formula	symmetry	functional	density of states within about 0.2 eV of the Fermi level [states/eV per atom]
AlSc2P3	P-6m2, no. 187	rSCAN	0.159